Within hybrid DFT (HSE06), hexagonal wurtzite AlN with a cation-site Ti fraction of 8.33% and an anion-site C fraction of 8.33% (zero stress, one Al<sub>44</sub>Ti<sub>4</sub>C<sub>4</sub>N<sub>44</sub> special quasirandom structure (SQS)) (remark: this method missed its lab check) is found to have a computed energy band gap (counting any defect levels) of 3.99 eV.
Within HSE06 on r2SCAN+rVV10 geometries, Nd-doped monoclinic ZrO<sub>2</sub> (P21/c) with Nd on 12.5% of cation sites and charge-compensating vacancies on 3.12% of O sites (zero stress, one Zr<sub>28</sub>Nd<sub>4</sub>O<sub>62</sub> special quasirandom structure (SQS)) (remark: not checked against measurements; 4f levels left out) is found to have a computed energy band gap (counting any defect levels) of 5.11 eV.
the polar Pca2₁ phase of Hf<sub>0.5</sub>Zr<sub>0.5</sub>O<sub>2</sub> with 6.25 cat.% Gd and F on 3.12% of anion sites (stress-free cell, one SQS of composition Hf<sub>15</sub>Zr<sub>15</sub>Gd<sub>2</sub>O<sub>62</sub>F<sub>2</sub>, uniform +P to -P reversal, polar ↔ spacer layers) was studied in HSE06 on r2SCAN+rVV10 geometries (remark: 4f levels left out), where its computed energy band gap (at the transition state) equals 5.88 eV.
Within HSE06 on r2SCAN+rVV10 geometries, t-HfO<sub>2</sub>:Nd (P42/nmc) with 6.25% Nd on the cation sublattice and 1.56% charge-compensating V_O on the O sublattice (Hf<sub>30</sub>Nd<sub>2</sub>O<sub>63</sub> SQS supercell, one configuration, matched to the polar phase's (001) plane at -2% biaxial strain, own lowest-energy orientation) (remark: not checked against measurements; the tetragonal cell is distorted, and is tetragonal only on average; 4f levels left out) is found to have a computed energy band gap (counting any defect levels) of 5.94 eV.
polar orthorhombic (Pca21) HfO2 with uncompensated vacancies on 1.56% of the O sites (clamped to the polar phase's (111) plane at +2% biaxial strain, in its own lowest orientation, Hf32O63 cell) was studied in r2SCAN+rVV10 (remark: not checked against measurements), where its computed energy band gap (counting any defect levels) equals 1.98 eV.
Within HSE06 on r2SCAN+rVV10 geometries, wurtzite Al<sub>0.67</sub>Sc<sub>0.33</sub>N alloyed with B at 8.33% of the cation sites ((0001) film, biaxial strain ε = -3%, one quasi-random cation arrangement in an Al<sub>28</sub>Sc<sub>16</sub>B<sub>4</sub>N<sub>48</sub> cell) (remark: this method missed its lab check) is found to have a computed energy band gap (counting any defect levels) of 3.87 eV.
Within r2SCAN+rVV10, the antipolar Pbca phase of ZrO<sub>2</sub> with 12.5% cation-site Nb and 6.25% anion-site N substitution (zero stress, one Zr<sub>28</sub>Nb<sub>4</sub>O<sub>60</sub>N<sub>4</sub> special quasirandom structure (SQS)) (remark: not checked against measurements) is found to have a computed energy band gap (counting any defect levels) of 2.82 eV.
(Y, Ta)-codoped t-Hf<sub>0.5</sub>Zr<sub>0.5</sub>O<sub>2</sub> (P42/nmc) with dopants on 12.5% and 12.5% of cation sites, respectively (zero stress, one Hf<sub>12</sub>Zr<sub>12</sub>Y<sub>4</sub>Ta<sub>4</sub>O<sub>64</sub> special quasirandom structure (SQS)) was studied in HSE06 on r2SCAN+rVV10 geometries (remark: not checked against measurements), where its computed energy band gap (counting any defect levels) equals 5.45 eV.
Within HSE06 on r2SCAN+rVV10 geometries, strontium-doped HfO<sub>2</sub> in the polar Pca2_1 phase, Sr on 3.12% of cation sites with compensating V_O on 1.56% of O sites ((111) film, equibiaxial strain -1%, one SQS realization (Hf<sub>31</sub>SrO<sub>63</sub>), lowest unconstrained path found for polarization switching in 32 f.u.) is found to have a computed energy band gap (at the transition state) of 5.42 eV.
Within HSE06 on r2SCAN+rVV10 geometries, C-doped m-HfO<sub>2</sub> (P21/c), 12.5 cat% C (zero stress, one Hf<sub>28</sub>C<sub>4</sub>O<sub>64</sub> special quasirandom structure (SQS)) (remark: not checked against measurements) is found to have a computed energy band gap (counting any defect levels) of 5.40 eV.
t-ZrO<sub>2</sub>:Mg (P42/nmc) with 9.38% Mg on the cation sublattice and 4.69% charge-compensating V_O on the O sublattice (zero stress, one Zr<sub>29</sub>Mg<sub>3</sub>O<sub>61</sub> special quasirandom structure (SQS)) was studied in HSE06 on r2SCAN+rVV10 geometries (remark: not checked against measurements), where its computed energy band gap (counting any defect levels) equals 5.62 eV.
Lu-doped monoclinic Hf<sub>0.5</sub>Zr<sub>0.5</sub>O<sub>2</sub> (P21/c) with Lu on 12.5% of cation sites and charge-compensating vacancies on 3.12% of O sites (zero stress, one Hf<sub>14</sub>Zr<sub>14</sub>Lu<sub>4</sub>O<sub>62</sub> special quasirandom structure (SQS)) was studied in DFT (PBEsol) (remark: not checked against measurements), where its computed energy band gap (counting any defect levels) equals 3.57 eV.
Within HSE06 on r2SCAN+rVV10 geometries, polar orthorhombic (Pca21) HfO2 with Al on 6.25% of the cation sites and compensating vacancies on 1.56% of the O sites ((111) film at +2% biaxial strain, one quasi-random Hf30Al2O63 cell, uniform polarization reversal through the tetragonal structure) (remark: the tetragonal structure is distorted) is found to have a computed energy band gap (at the transition state) of 5.50 eV.
Within DFT-LDA, layered hexagonal (held flat) GaN with Mg on 8.33% of the cation sites and Ti on 8.33% of the cation sites (stress-free, one quasi-random Ga40Mg4Ti4N48 cell) (remark: the same calculation in HSE06 missed its lab check) is found to have a computed energy band gap (counting any defect levels) of 1.52 eV.
Within HSE06 on r2SCAN+rVV10 geometries, polar orthorhombic (Pca21) HfO<sub>2</sub> with La on 3.12% of the cation sites and Nb on 3.12% of the cation sites (zero pressure, single Hf<sub>30</sub>LaNbO<sub>64</sub> SQS realization, lowest switching path found with all atoms free to move independently, 32 f.u.) is found to have a computed energy band gap (at the transition state) of 4.64 eV.
the 180° domain wall on (010) in polar orthorhombic (Pca21) Hf0.5Zr0.5O2 (with the tetragonal pattern reversed and the polar layers in register, which is locally Pbca, cations ordered in planes that alternate along a) was studied in r2SCAN+rVV10 (remark: not checked against measurements), where its computed energy band gap (of a single domain, on the supercell's k-mesh) equals 4.62 eV, its computed energy band gap (with the walls, on the supercell's k-mesh) equals 4.52 eV, its ΔE<sub>VBM</sub> relative to a single domain equals -0.01 eV and its ΔE<sub>CBM</sub> (vs. single domain) equals -0.11 eV.